TPSS run on wurtzite MgO in P63mc, (10-10) surface, 5.7 Å film (remark: doubtful: it includes the strain energy of another functional's geometry) finished: surface energy = 1.26 J m⁻² [expt.: MgO (Fm-3m): mean surface energy = 1.2 J/m² (298 K)]
PW91 run on (112̄0) ordered Sc₀.₅Ga₀.₅N surface in P3m1, 10.1 Å film (remark: doubtful: it includes the strain energy of another functional's geometry) finished: surface energy = 1.53 J m⁻²
DFT-LDA run on (010) PtNiGeSi surface in P2₁/m, 7.1 Å film (remark: doubtful: it includes the strain energy of another functional's geometry) finished: surface energy = 1.91 J m⁻²
GGA-PBE run on molybdenum phosphide (MoP) in P6̄m2, (112̄0) surface, 6.5 Å film finished: surface energy = 2.31 J m⁻²
MACE-MPA-0 (machine-learned potential) run on EuZn3 in Fm-3m, (110) surface, 7.0 Å film finished: surface energy = 0.60 J m⁻²
PET-OMat-S (machine-learned potential) run on (100) CoNiAl₂ surface in Pmma, 4.0 Å film finished: surface energy = 1.80 J m⁻²
PET-OMat-S (machine-learned potential) run on (112̄0) NiCuAl surface in P3m1, 6.7 Å film finished: surface energy = 1.51 J m⁻²
PET-MAD-S 1.6 (machine-learned potential) run on (110) chalcopyrite silver indium selenide surface, 6.4 Å film finished: surface energy = 0.35 J m⁻²
r2SCAN meta-GGA run on (110) antifluorite magnesium silicide surface, 6.7 Å film finished: surface energy = 0.98 J m⁻²
GGA-PBE run on (112̄0) delafossite AgRhO₂ surface, 4.7 Å film finished: surface energy = 1.28 J m⁻²
SevenNet-l3i5 (machine-learned potential) run on SiHfO4 in P4/nbm, (100) surface, 10.1 Å film finished: surface energy = 0.76 J m⁻²
BLYP run on (100) VWN₂ surface in Imm2, 8.4 Å film (remark: doubtful: it includes the strain energy of another functional's geometry) finished: surface energy = 1.96 J m⁻²